Computed values

When trigonal HfWS$_{3}$Se [#156] is calculated with DFT-HSE06, the calculated band gap is 0.00 eV.
When zinc-blende magnesium telluride is calculated with GW (G0W0 from PBE), the calculated band gap is 3.85 eV. In the lab, it shows a band gap of 3.4 eV (zincblende, direct, low temperature).
We ran HSE06@PBE on SiO2 [Pna21] and found that its calculated band gap is 7.43 eV. Experiment gives SiO2 (amorphous, fused silica) a band gap of 9.0 eV (298 K).
When tetragonal ordered Zn$_{0.5}$Hg$_{0.5}$Te [#115] (+1.5% (001) biaxial strain) is calculated with DFT-PBEsol (remark: doubtful: the gap is so narrow that the bands may be crossed or inverted), the calculated band gap is 0.05 eV.
When monoclinic ordered K$_{0.5}$Li$_{0.5}$NbO$_{3}$ [#5] (+2.4% biaxial strain in (001), no Poisson relaxation) is calculated with HSE06@PBE, the calculated band gap is 5.31 eV.
We ran AM05 on B2 TiZn [Pm-3m] and found that its calculated band gap is 0.00 eV.
We ran GW (G0W0 from PBE) on tetragonal ordered Sc$_{0.5}$Al$_{0.5}$BN$_{2}$ [#111] and found that its calculated band gap is 3.25 eV.
When orthorhombic strontium titanium trioxide (SrTiO$_{3}$) [#74] is calculated with DFT-PBEsol, the calculated band gap is 1.91 eV. Experiment gives SrTiO3 (cubic perovskite, Pm-3m) a band gap of 3.2 eV.
We ran DFT-PBE on trigonal Sc$_{2}$Ge$_{2}$Te$_{5}$ [#164] (+1.5% (0001) biaxial strain) and found that its calculated band gap is 0.73 eV.
When rhombohedral bismuth iron oxide (BiFeO$_{3}$) [#160] is calculated with DFT-r2SCAN, the calculated band gap is 0.77 eV.
We ran PBE+D3 on trigonal ordered In$_{0.5}$Ga$_{0.5}$S [#164] (+1.5% (0001) biaxial strain) and found that its calculated band gap is 0.56 eV.
When hexagonal Nb$_{2}$W$_{3}$C$_{2}$N$_{3}$ [#187] (-1% (0001) biaxial strain) is calculated with DFT-PBEsol, the calculated band gap is 0.00 eV.